MgRbP (P4/nmm)
functional: TASK
electron effective mass: 0.42 mₑ

(100)-oriented HgSnS<sub>2</sub> surface (P-1), 11.2 Å thick layer
functional: DFT (r2SCAN)
average distance from each atom to its closest neighbor: 2.499 Å
slab thickness between the outermost nuclei: 10.00 Å
shortest interatomic contact: 2.378 Å

CdZnMgSe<sub>2</sub>Te (Cmc2<sub>1</sub>)
functional: DFT (PBEsol)
calculated E<sub>gap</sub>: 1.07 eV

(001)-oriented TlBeBr<sub>3</sub> surface (C2/m), 16.3 Å thick layer
functional: hybrid DFT (HSE06)
electron affinity: 2.61 eV

LaSeO3F (P-1), (100) surface, 9.2 Å film
functional: HSEsol
calculated E<sub>gap</sub>: 5.82 eV

ReMo<sub>2</sub>NbS<sub>8</sub> (Imm2), neutral V<sub>S</sub> center (site 4 of 4), pure-element reservoirs, 24-atom supercell
functional: HSE06+D3(BJ)
remark: doubtful: it includes the strain energy of another functional's geometry
E<sub>f</sub>: 3.72 eV

perovskite TaKO<sub>3</sub>, Ag<sub>Ta</sub> center, with 25% silver
functional: r²SCAN+rVV10
remark: doubtful: the moment doesn't fit the electron count, so bands are partly filled on this k-mesh
net spin magnetization integrated over the cell: 1.062 Bohr magnetons
maximum spin magnetic moment on a single atom: 0.168 Bohr magnetons

(11-20)-oriented AlGa<sub>4</sub>N<sub>2</sub>As<sub>3</sub> surface (R3m), 7.3 Å thick layer
functional: DFT (r2SCAN)
remark: doubtful: it includes the strain energy of another functional's geometry
surface energy γ: 0.17 J m-2